Calculated properties

| Formula | Space group | System | Theory | Volume [Å³/atom] |
|---|---|---|---|---|
| ordered Cd₀.₈Mg₀.₂Te | I4̄m2, no. 119 | - | DFT (PBEsol) | 34 |
| Ti₄GaSnN₂ | P6̄m2, no. 187 | - | DFT (PBEsol) | 13 |
| Cu₂CdSiSSe₃ | Cm, no. 8 | -0.8% uniaxial strain parallel to [100] | r²SCAN+rVV10 | 21 |
| MgAu₂ZnAl | P3m1, no. 156 | - | r²SCAN-L | 18 |